{"formula": "C₁₅H₁₀F₆S₂", "sg": "P1̄, #2", "xc": "r2SCAN+rVV10", "shortest C–H distance [Å]": 1.08, "shortest C–F distance [Å]": 1.34, "C–C nearest-neighbor distance [Å]": 1.36, "shortest C–S distance [Å]": 1.71}
{"formula": "Zn₂Pd₈Se", "sg": "Immm, #71", "xc": "r²SCAN", "N(E_F) [per eV per atom]": 0.36}
{"formula": "AlMg₃Ca₂", "sg": "R3̄m, #166", "xc": "r²SCAN", "CIELAB lightness": 88, "CIELAB a*": 1, "CIELAB b*": 12, "C* value in CIELAB color space": 12}
{"formula": "InSn", "sg": "P4/mmm", "case": "119Sn Mössbauer spectrum", "xc": "r²SCAN", "Sn Mössbauer isomer shift with respect to CaSnO₃ or SnO₂ [mm/s]": 2.82, "quadrupole splitting (QS) at the Sn site [mm/s]": -0.51, "EFG tensor eigenvalue V_zz for Sn [×10²¹ V/m²]": 6.11, "electric field gradient asymmetry η at the tin nucleus": 0.00}
{"formula": "Ca2IrPtGe4", "sg": "Amm2", "xc": "r²SCAN", "avg. Im ε_inter for λ from 800 to 2500 nm": 24}
{"formula": "AgPt₂Ir", "sg": "R3̄m, #166", "xc": "r²SCAN", "Im ε_inter at ħω = 3 eV": 11, "Im ε_inter at ħω = 5 eV": 4.9}
{"formula": "PtBaGe₃", "sg": "I4mm, #107", "xc": "r²SCAN", "mean atoms-in-molecules (AIM) charge on Ba [e]": 1.27, "mean atoms-in-molecules (AIM) charge on Pt [e]": -1.09, "mean atoms-in-molecules (AIM) charge on Ge [e]": -0.06}
{"formula": "GaBeKBr₄", "sg": "P2₁/m, #11", "xc": "r2SCAN+rVV10", "EFG tensor eigenvalue V_zz for K [×10²¹ V/m²]": -1.08, "electric field gradient asymmetry η at the potassium nucleus": 0.59, "absolute value of the nuclear quadrupole coupling constant of potassium [MHz]": 1.58, "highest-frequency K NQR line [MHz]": 0.834, "EFG tensor eigenvalue V_zz for Be [×10²¹ V/m²]": -0.072, "electric field gradient asymmetry η at the beryllium nucleus": 1}
{"formula": "Al₃Au₄Y₂", "sg": "Cmce, #64", "xc": "r²SCAN", "calculated electronic band gap [eV]": 0.00}
{"formula": "GaPbBrCl₂", "sg": "P2₁/m, #11", "xc": "r2SCAN shifted to the HSE06 gap + spin-orbit coupling", "static refractive index n(0)": 2.09, "electronic contribution to the dielectric constant": 4.38, "n(589 nm)": 2.20, "Δn(λ → ∞)": 0.025, "double refraction for 589 nm light": 0.036, "Abbe number V_d": 14}
{"formula": "W3MoSe2S6", "sg": "P3m1", "xc": "r2SCAN+rVV10", "distance to the convex hull [meV atom⁻¹]": 26, "cohesive energy E_c [eV per atom]": 5.44, "calculated density [g/cm³]": 7.38, "formation energy with SOC [eV per atom]": -0.831}
{"formula": "Na₈As₂Po", "sg": "Immm, #71", "xc": "r2SCAN+rVV10", "hole effective mass along the a axis [m₀]": 0.32, "hole effective mass along [010] [m₀]": 2.2, "c-axis hole effective mass [m₀]": 11}
{"formula": "Fe₂Li₃Na₃F₁₂", "sg": "Ia3̄d, #230", "xc": "r2SCAN+U", "number of electrons in occupied 3d states per Fe atom": 5.5, "centre of gravity of the occupied Fe 3d states with respect to the top of the valence band [eV]": -4.90, "number of electrons in occupied 2p states per F atom": 5.8, "centre of gravity of the occupied F 2p states with respect to the top of the valence band [eV]": -1.96}
{"formula": "Cs₄GeSb₂Cl₁₂", "sg": "R3̄m, #166", "xc": "r2SCAN+rVV10", "calculated energy gap including spin-orbit interaction [eV]": 1.69}
{"formula": "C₁₁H₂₀AuClN₄O", "sg": "P1̄, #2", "xc": "r2SCAN+rVV10", "m*_h (∥ [011]) [m₀]": 1.1, "hole effective mass along a* [m₀]": 11}
{"formula": "PbK₂Cl₄F₂", "sg": "C2/m, #12", "xc": "r²SCAN", "band gap E_g neglecting spin-orbit coupling (r2SCAN) [eV]": 2.18}